Computed values

With rev-vdW-DF2, we obtain for the surface reaction RuCl₂(CO)₃(ads) + BH₂(ads) → RuCl(CO)₃(ads) + BH₂Cl(ads) on Ru(0001) (remark: this method puts whole depositions too far uphill) an energy of reaction with all species adsorbed separately of -0.44 eV.
With optB88-vdW//rev-vdW-DF2, we obtain for AlH₂(N(CH₃)₃)* → AlH(N(CH₃)₃)* + H* on Al/Sc-terminated Al₃Sc(111) (remark: this method puts whole depositions too far uphill) an energy of reaction with all species adsorbed separately of 0.01 eV.
Calculations on *CH₃ + *O → *CH₂ + *OH on Mo(110) with RPBE//rev-vdW-DF2 (remark: not checked against measurements) yield an energy of reaction with all species adsorbed separately of 0.91 eV.
Calculations on the reaction O-H* + Ru(PhEt)(Et-chd) → O-Ru(Et-chd)(PhEt·H)* (Ru(PhEt)(Et-chd) = (1-ethyl-1,4-cyclohexadiene)(ethylbenzene)ruthenium) on non-crystalline SiO₂ with 4.1 surface OH groups per square nanometer (1.45 nm² supercell) with ωB97M-V//r2SCAN+rVV10 (remark: not checked against measurements; one patch of a glass that a learned potential made; the slab has a lower form) yield a reaction energy to the adsorbed products, relative to the separated reactants of -1.02 eV.
With rev-vdW-DF2, we obtain for *CH₃C(O)CC(CH₂)O + *O → *CH₃C(O)CC(CH)O + *OH on Ir(211) (remark: not checked against measurements) an energy of reaction with all species adsorbed separately of -0.02 eV.
With optB88-vdW//r2SCAN+rVV10, we obtain for the reaction C6H17N2Si* + H2 → SiMe2(NMe2)2 + H* at a full inhibitor layer of bis(dimethylamino)dimethylsilane (bound by SiMe2(NMe2)2 → SiC6H17N2* + ½ H2; 0.7 per nm²) on bare Co(0001) (1.47 nm² cell) (remark: r2SCAN+rVV10 missed its lab check on layers' densities and losses) a reaction energy to the adsorbed products, relative to the separated reactants of -0.89 eV, a reaction energy from the separated reactants to the separated products of 0.42 eV and an energy of desorption of the volatile product of 1.31 eV.
Calculations on the reaction C6H9* + H2 → hexyne + H* at a full inhibitor layer of 3-hexyne (bound by hexyne → C6H9* + ½ H2; 3.4 per nm²) on clean W(110) surface (1.48 nm² supercell) with r2SCAN+rVV10 (remark: this method missed its lab check on layers' densities and losses) yield a reaction energy to the adsorbed products, relative to the separated reactants of -1.29 eV, a reaction energy from the separated reactants to the separated products of 2.86 eV and an energy of desorption of the volatile product of 4.16 eV.
Calculations on Ta(CH₃CH(CH₂)CH₃)F₄* → TaF₄* + CH₃CH(CH₂)CH₃* on the Al-terminated Al₃Ta(110) surface with r2SCAN+rVV10//rev-vdW-DF2 (remark: this method puts whole depositions too far uphill) yield an energy of reaction with all species adsorbed separately of 0.06 eV.
Calculations on TiBr₄* dissociation to TiBr₃* + Br* on the TiN(100) surface exposing both N and Ti with optB88-vdW//rev-vdW-DF2 (remark: this method puts whole depositions too far uphill) yield an energy of reaction with all species adsorbed separately of 0.74 eV.
With ωB97M-V//r2SCAN+rVV10 with a CCSD(T) cluster correction, we obtain for the reaction Cl* + H* → HCl(g) (recombinative desorption) with one atom from each of two neighbouring top atoms that aren't dimerised (SiH-Cl and SiH-H) on otherwise H-passivated Si(001) 2×1 strained +1.5% in plane (2.44 nm² surface cell) (remark: not checked against measurements) a reaction energy to the separated products of 0.98 eV, a reaction energy ΔE before by-product desorption, products adsorbed of 0.83 eV and an energy required to desorb the gaseous product of 0.15 eV.
Calculations on the reaction N-H* + HfCpCl3 → N-HfCl3* + CpH (HfCpCl3 = trichloro(cyclopentadienyl)hafnium) on AlN(0001), with NH2 on three in four of the top Al atoms and NH3 on the rest (1.00 nm² cell) with optB88-vdW//r2SCAN+rVV10 (remark: not checked against measurements; the polar slab has an unscreened field) yield a reaction energy to the adsorbed products, relative to the separated reactants of -1.19 eV, a reaction energy from the separated reactants to the separated products of -0.74 eV and an energy of desorption of the volatile product of 0.44 eV.
Calculations on the reaction C5H7O2* + H* → Hacac at a full inhibitor layer of acetylacetone (enol) (bound by Hacac + NH2* → C5H7O2* + NH3; 3.4 per nm²) on amorphous Si₃N₄ surface with 4.3 NH₂ nm⁻² and 4.3 NH nm⁻² (1.16 nm² supercell) with r2SCAN+rVV10 (remark: this method missed its lab check on layers' densities and losses; its edge-sharing tetrahedra may be unusually reactive; one patch of a glass that a learned potential made; the product isn't quite the equation's; the slab has a lower form) yield a reaction energy to the separated products of 3.76 eV.
With optB88-vdW//rev-vdW-DF2, we obtain for the reaction Ta(HN(CH3)2)N* → TaN* + HN(CH3)2* on N-terminated ε-TaN(10-11) (remark: this method puts whole depositions too far uphill) an energy of reaction with all species adsorbed separately of -0.19 eV.
With r2SCAN+rVV10, we obtain for the reaction Si-CH3 + H2O → Si-OH + CH4 of one molecule with one Si-CH3 bond in porous OSG (SiCOH) network of composition Si₂₇C₁₈O₄₅H₅₄ with three Si atoms for every two methyl groups (mean from a sample of 3 typical bonds) (remark: this method missed its lab check on reaction energies; the glass is a bond-switching model) an E_products − E_reactants (free molecule and empty glass as reactants, byproduct removed to the gas phase) of -1.16 eV.
With rev-vdW-DF2, we obtain for the reaction CH3CH(CH3)N* → CH3C(CH3)N* + H* on Si-terminated CoSi2(111) (remark: not checked against measurements) an energy of reaction with all species adsorbed separately of -0.53 eV.
With rev-vdW-DF2//r2SCAN+rVV10, we obtain for the reaction OctSH → C8H17S* + H* (by S-H scission; OctSH = 1-octanethiol) on clean Cu(111) surface (1.48 nm² supercell) (remark: not checked against measurements) a ΔE_rxn (separated reactants → adsorbed products, surface annealed) of -1.78 eV.